Calculations on the reaction CCHCHCHCCHO* → CCHCHCHC* + HCO* on Ir(211) with harmonic transition-state theory on r2SCAN+rVV10//rev-vdW-DF2 (remark: the same calculation in rev-vdW-DF2 missed its lab check on barriers) yield a log10(k1/s⁻¹), forward step, T = 200 °C of 5.4, a log10(k1/s⁻¹), forward step, T = 300 °C of 6.9, a log10(k1/s⁻¹), forward step, T = 400 °C of 7.9 and a base-10 logarithm of the per-site reverse rate constant in s⁻¹ at 300 °C and unit coverages of -0.1.